Computed values

With RPBE ΔSCF on r2SCAN+rVV10 geometries, we obtain for a surface Ir atom (bonded to 9 Ir, and to C of the adsorbate; 0.2 Å above the adsorbate-free surface's top heavy atom; one of 2 alike) beside reacted CoCp(CO)2 (split into C5H5Co (on Ir) and 2 × CO (on Ir)) on bare Ir(111) (coverage 0.98 per nm²) (remark: its lab check passed, but had no case like this; other products may be lower) an Ir 4f7/2 core-level binding energy relative to EF (calibrated against one experimental peak) of 61.07 eV and an Ir 4f7/2 core-level shift with respect to the substrate line of 0.27 eV.